Computed values

compound	symmetry	system	functional	Bader charge of the P atom in charge state +7 [e]
cubic Sc2O3	Ia-3	P at the O position	DFT (r2SCAN)	3.89
HfSiO4	I4_1/amd	P at the O position	DFT (r2SCAN)	3.90